DFT results

a (10-10)-oriented Ge1 O1 Tm1 surface (R-3m) was studied in DFT-r2SCAN, where its surface energy equals 1.3 J/m².
Within DFT-r2SCAN, the (110) facet of calcium fluoride CaF2 (Fm-3m) is found to have a surface energy of 0.7 J/m². When CaF2 (Fm-3m) is measured, the surface energy is 0.45 J/m² (experimental).
Within DFT-r2SCAN, the (111) facet of Nb-Bi compound Nb7Bi (Pm-3) is found to have a surface energy of 2.2 J/m².
Within r2SCAN+rVV10, the (001) surface of B2AsP (P-4m2) (remark: may be polar) is found to have a surface energy of 2.1 J/m².
Within r2SCAN+rVV10, a (110)-oriented chalcopyrite Ga0.5Al0.5N surface is found to have a surface energy of 2.5 J/m².
Within DFT-r2SCAN, the (40-41) facet of chromium vanadium nitride CrV3N4 (P-6m2) (spin polarization neglected) is found to have a surface energy of 3.1 J/m².
a (10-11)-oriented ordered Zr0.75Ti0.25N surface (P-3m1) was studied in DFT-r2SCAN, where its surface energy equals 2.1 J/m².
The (110) surface of InRhTeO6 (P42nm) was studied in DFT-r2SCAN, where its surface energy equals 1.1 J/m².
Within r2SCAN+rVV10, the (103) surface of CsInSb4 (Pnma) is found to have a surface energy of 0.5 J/m².
a (10-13)-oriented wurtzite AlAs surface was studied in r2SCAN+rVV10, where its surface energy equals 1.1 J/m².
Within DFT-r2SCAN, the (331) facet of Y-Rh-In compound YRh2In (Fm-3m) is found to have a surface energy of 1.5 J/m².
The (11-1) facet of potassium thallium gallium telluride KTlGa2Te3 (P2/m) was studied in r2SCAN+rVV10, where its surface energy equals 0.4 J/m².
The (0001) surface of Mg9Si5 (P63/m) was studied in DFT-r2SCAN, where its surface energy equals 1.0 J/m².
Within DFT-r2SCAN, a (11-20)-oriented Ga3 H1 N3 Na1 surface (R3m) is found to have a surface energy of 1.5 J/m².
Within r2SCAN+U, the (213) facet of copper vanadium oxide Cu3VO4 (I-42m) (remark: perhaps lowered by a distortion) is found to have a surface energy of 0.6 J/m².
The (110) facet of Ni-Cu-Al compound NiCuAl2 (Fm-3m) (spin polarization neglected) was studied in DFT-r2SCAN, where its surface energy equals 1.4 J/m².
The (0001) facet of yttrium hafnium tantalum oxide YHfTaO6 (P312) was studied in DFT-r2SCAN, where its surface energy equals 1.1 J/m².
Within DFT-r2SCAN, the (211) surface of Sc5Tl2O2 (P4/mmm) is found to have a surface energy of 1.1 J/m².
a (100)-oriented Ag6 Ge3 P12 Si4 Sn3 surface (Cm) was studied in r2SCAN+rVV10 (remark: may be polar), where its surface energy equals 1.0 J/m².
Within DFT-r2SCAN, a (01-18)-oriented Al2 B6 Mg2 O1 surface (R-3m) is found to have a surface energy of 2.0 J/m².
Within r2SCAN+rVV10, the (001) surface of SrHf3S6 (C2/m) is found to have a surface energy of 0.6 J/m².
The (111) facet of beryllium boride Be7B3 (Im-3m) was studied in DFT-r2SCAN, where its surface energy equals 1.1 J/m².
Within DFT-r2SCAN, the (01-15) facet of Dy-Ni-Al compound DyNi3Al9 (R32) (spin polarization neglected) is found to have a surface energy of 1.8 J/m².
a (131)-oriented Ac2 Bi4 Sb2 Sc3 Th1 surface (C2/m) was studied in DFT-r2SCAN, where its surface energy equals 0.5 J/m².